Simulation summary

Compound; Space group; System; Theory; N(E) within ~0.2 eV of EF [states/eV per atom]
HfLa4As5 (100); I4; slab thickness = 9.4 Å; r2SCAN; 0.373